First-principles data

We ran r²SCAN on monoclinic MgAu2SiS3Se [Cm] and found that its mean distance from the Mg site to its 3 nearest neighbours is 2.516 Å.